Simulation summary

(101) face of α-cristobalite (SiO2) bearing 4.9 single silanols (≡Si–OH) per square nanometre, reaction O-Si(NMe2)3* + H2O → O-Si(NMe2)2(OH)* + HNMe2 (co-reactant's ligand exchange; following O-H* + Si(NMe2)4 → O-Si(NMe2)3* + HNMe2; the grafted Si is bonded to one O of the surface), simulation cell of area 1.63 nm² by HSE06-D3(BJ)//r2SCAN+rVV10 -> calculated thin-slab Eg including surface states prior to reaction 5.31 eV, vacuum-referenced highest occupied level of the unreacted slab -6.05 eV, lowest unoccupied energy level of the starting slab with respect to vacuum -0.75 eV, calculated gap between the highest occupied and lowest unoccupied levels of the reacted thin slab (surface states included, any gaseous product removed) 4.53 eV, post-reaction HOMO level of the slab relative to E_vac (any gaseous by-product removed) -5.71 eV, energy of the slab's lowest unoccupied state relative to the vacuum level after reaction and removal of any gas-phase product -1.18 eV
β-Si3N4(0001) slab with 6.0 NH2 and 6.0 NH surface sites per nm², reaction N-H* + Mg(EtCp)2 → N-Mg(EtCp)* + EtCpH (first ligand exchange), simulation cell of area 1.50 nm² by HSE06-D3(BJ)//r2SCAN+rVV10 -> calculated thin-slab Eg including surface states prior to reaction 4.14 eV, vacuum-referenced highest occupied level of the unreacted slab -4.87 eV, lowest unoccupied energy level of the starting slab with respect to vacuum -0.73 eV, calculated thin-slab Eg at the TS including surface states 3.95 eV, calculated gap between the highest occupied and lowest unoccupied levels of the reacted thin slab (surface states included, any gaseous product removed) 4.24 eV, post-reaction HOMO level of the slab relative to E_vac (any gaseous by-product removed) -5.42 eV
Si(100)-(2×1), with one F on each dimer atom, etch step (*Si)2(*SiF)SiF + ClF(g) → (*Si)2SiF2 + *SiClF (ClF breaking the Si-Si dimer bond), 1.18 nm² cell by HSE06-D3(BJ)//r2SCAN+rVV10 (remark: its k-points omit Γ, so the gap may be too wide) -> calculated Eg of the thin slab before reaction, surface states included 1.88 eV, vacuum-aligned HOMO level of the starting slab -7.13 eV, pre-reaction lowest unoccupied energy level of the slab with respect to vacuum -5.25 eV, calculated Eg of the thin slab at the TS, surface states included 1.80 eV
hydrogen-terminated germanium (111) with one Ge-H bond per top-layer atom, etch step (*Ge)SiH2(OH) + HCl(g) → *GeH + SiH2Cl(OH)(g) (HCl breaking the last Si-Ge back bond), in-plane cell area of 1.25 nm² by HSE06-D3(BJ)//r2SCAN+rVV10 (remark: its k-points omit Γ, so the gap may be too wide) -> calculated Eg of the thin slab before reaction, surface states included 1.82 eV, vacuum-aligned HOMO level of the starting slab -5.03 eV, pre-reaction lowest unoccupied energy level of the slab with respect to vacuum -3.21 eV, calculated Eg of the thin slab at the TS, surface states included 1.82 eV, calculated electronic band gap of the thin slab model at the end of the step, including surface states, with any evolved gas removed 1.82 eV, E_HOMO of the reacted slab (E_vac = 0, any gas product removed) -4.88 eV